DFT results

gas-phase ion-pair dissociation e⁻ + GaOBr → GaBr⁺ + O⁻ + e⁻ by B2GP-PLYP-D3(BJ)//ωB97X-D3(BJ) (remark: not checked against measurements) => thermochemical threshold at 0 K 11.36 eV
reaction SnF2Br(g) + e⁻ → SnFBr(g) + F⁻(g) by r²SCAN-D4//ωB97X-D3(BJ) (remark: not checked against measurements) => thermochemical threshold at 0 K -0.28 eV
the gas-phase dissociative electron attachment e⁻ + PhCN → C7H4N⁻ (SMILES N#Cc1[c]cccc1) + H, parent molecule: benzonitrile by PBE0-D3(BJ)//ωB97X-D3(BJ) (remark: not checked against measurements) => thermochemical threshold at 0 K 2.94 eV
electron-impact fragmentation of GeH(NH2) gas into the positive ion GeH⁺ and the negative ion NH2⁻ by r²SCAN-D4//ωB97X-D3(BJ) (remark: not checked against measurements) => thermochemical threshold at 0 K 11.12 eV
gas-phase dissociative electron attachment e⁻ + WCl5(NHMe) → WCl4(NHMe)⁻ + Cl by PBE0-D3(BJ)//ωB97X-D3(BJ) (remark: not checked against measurements) => thermochemical threshold at 0 K -0.75 eV
gas-phase reaction e + TiCl3(NSi2H6) → TiCl2(NSi2H6)⁺ + Cl + 2e with rearrangement of the fragment ion by B2GP-PLYP-D3(BJ)//ωB97X-D3(BJ) (remark: not checked against measurements) => thermochemical threshold at 0 K 11.33 eV
gas-phase ion-pair formation e⁻ + HfCpMe3 → HfMe3⁺ + Cp⁻ + e⁻ by ωB97M-V//ωB97X-D3(BJ) (remark: not checked against measurements) => thermochemical threshold at 0 K 9.20 eV
dissociative ionization of gaseous TeO2F2 into TeOF2 + O⁺ + 2 e⁻ by electron impact by CCSD(T)//ωB97X-D3(BJ) (remark: not checked against measurements) => thermochemical threshold at 0 K 15.51 eV
gas-phase dissociative electron attachment e⁻ + Si(iPr)Cl2 → SiCl2 + iPr⁻ by B2GP-PLYP-D3(BJ)//ωB97X-D3(BJ) (remark: not checked against measurements) => thermochemical threshold at 0 K 2.13 eV
electron-impact cracking of IrFCl gas to IrF⁺ + Cl + 2e⁻ by B2GP-PLYP-D3(BJ)//ωB97X-D3(BJ) (remark: not checked against measurements) => thermochemical threshold at 0 K 13.48 eV
electron-impact cracking of MoSF gas to MoF⁺ + S + 2e⁻ by r²SCAN-D4//ωB97X-D3(BJ) (remark: not checked against measurements) => thermochemical threshold at 0 K 12.93 eV
gas-phase dissociative ionization e⁻ + TaCl4(acac) → TaCl3(acac)⁺ + Cl + 2 e⁻, acac: acetylacetonato by ωB97M-V//ωB97X-D3(BJ) (remark: not checked against measurements) => thermochemical threshold at 0 K 10.00 eV
reaction SnH2(C2H4)(g) + e⁻ → SnH(C2H4)(g) + H⁻(g) by B2GP-PLYP-D3(BJ)//ωB97X-D3(BJ) (remark: not checked against measurements) => thermochemical threshold at 0 K 2.00 eV
the gas-phase dissociative electron attachment e⁻ + MoCl4Br → MoCl3Br + Cl⁻ by ωB97M-V//ωB97X-D3(BJ) (remark: not checked against measurements) => thermochemical threshold at 0 K -1.90 eV
gas-phase dissociative electron attachment e⁻ + i-C3F7CN → CF3CF(CF2)CN + F⁻, parent molecule: heptafluoroisobutyronitrile by B2GP-PLYP-D3(BJ)//ωB97X-D3(BJ) (remark: not checked against measurements) => thermochemical threshold at 0 K 1.82 eV
the gas-phase ion-pair formation e⁻ + B(vinyl)3 → B(vinyl)2⁺ + C2H3⁻ + e⁻ by PBE0-D3(BJ)//ωB97X-D3(BJ) (remark: not checked against measurements) => thermochemical threshold at 0 K 10.26 eV